* (101) surface of α-cristobalite SiO₂ with a single-silanol density of 4.9 nm⁻², C atom (in a molecule with no bond to the surface; bonded to 3 H and N; one of 6 alike) of intact adsorbed HfCp(NMe2)3, surface coverage 0.61 nm⁻²: r²SCAN+rVV10 shortest bond length C-H 1.09 Å, longest bond length C-H 1.10 Å, bond length C-N 1.45 Å, height above the adsorbate-free surface's top heavy atom 4.9 Å
* adsorbate-free Ru(0001), C atom (in C3H9Si; bonded to 3 H and Si, and to Ru of the surface; one of 2 alike) of reacted SiHMe3 (split into C3H9Si (on Ru) and H (on Ru)), surface coverage 0.99 nm⁻²: r²SCAN+rVV10 (remark: other products may be lower) shortest bond length C-H 1.09 Å, longest bond length C-H 1.13 Å, bond length C-Si 1.93 Å, bond length C-Ru (to the surface) 2.51 Å, height above the adsorbate-free surface's top heavy atom 2.6 Å